Calculated properties

Task: estimate the DFT (r2SCAN) result for CoTaGe (P4$_{2}$22).
Answer: density 10.86 g cm⁻³, average distance from each atom to its closest neighbor 2.483 Å, cell length a 5.749 Å and c-axis length 5.783 Å

Q: What does PBEsol+D3 give for C$_{20}$H$_{20}$AsF$_{6}$O$_{4}$S$_{12}$ (P$\bar{1}$)?
A: The calculated E$_{gap}$ is 0.00 eV.

Task: estimate the SOGGA11 result for BiTiHf$_{2}$ (Cmcm).
Answer: E$_{form}$ -0.22 eV/atom

Q: What does DFT (PBEsol) give for LaV2O6 (C2/m) (+3% biaxial strain in the (010) plane)?
A: The net magnetic moment μ is 0.11 μB/atom.

Task: estimate the SevenNet-l3i5 (machine-learned potential) result for Cu$_{7}$TlO$_{4}$ (C2/m) (remark: doubtful: it relaxed to a cell whose proportions differ from the given one's by over 8%).
Answer: mean atomic volume 14.2 Å^3/atom

Q: What does rSCAN give for BiInSe$_{2}$ (R3m) (+1.5% axial strain along [1$\bar{1}$00] at fixed cross-section)?
A: The hole effective mass (harmonic mean over directions) is 0.264 m_0.

Q: What does r2SCAN-L give for Ir3NiSi2 (Ibam)?
A: The D(E) averaged from about 0.4 eV below to about 0.4 eV above E$_{F}$ is 0.631 states/eV per atom.

Task: estimate the PET-MAD-S 1.6 (machine-learned potential) result for RbLiH2Br2Cl2 (C2) (C2 order with 44% unlike pairs) (remark: doubtful: it relaxed to a cell whose proportions differ from the given one's by over 8%).
Answer: mean atomic volume 25.5 Å^3/atom

Q: What does rVV10 give for C2H8ClN5O (P-1) (-1.5% uniaxial strain along [001]) (remark: doubtful)?
A: The electron band mass is 4.09 m_0.

Task: estimate the PET-OMat-S (machine-learned potential) result for NiRhRu$_{4}$ (P3m1).
Answer: wavenumber of the lowest-lying optical phonon at the Brillouin zone centre (negative if imaginary) 76.81 1/cm

Q: What does PBEsol+D3 give for AsOF (Cc)?
A: The calculated direct band gap is 4.246 eV.

Task: estimate the DFT (PBEsol) result for MgSrO$_{4}$ (C2) (+1% biaxial strain parallel to (100)).
Answer: electron band mass 1.31 m_0